Simulation summary

Formula & System & Theory & Remark & Result \\
\hline
amorphous In-Ga oxide (In:Ga = 1:1) & O atom (bonded to 2 In and 1 Ga; 2.51 Å from the defect) at an O vacancy (charge 0; the missing O was bonded to 1 In and 2 Ga; nearest metals Ga at 1.5 Å, Ga at 1.7 Å, In at 2.3 Å, In at 3.5 Å and In at 3.6 Å) & DFT (r2SCAN) & such values missed their lab check; a learned potential made the glass & electric quadrupole coupling constant C_Q of the O-17 nucleus 5.59 MHz; asymmetry η$_Q$ of the quadrupole coupling tensor 0.21 \\
amorphous In-Ga-O with In:Ga = 1:5 & O atom (bonded to 1 In and 2 Ga at 1.84 to 2.14 Å) (the lower in coupling of 2 such), sample 3, generated by quenching, no defect introduced & LAK on r2SCAN geometries & such values missed their lab check; a learned potential made the glass & electric quadrupole coupling constant C_Q of the O-17 nucleus 4.25 MHz \\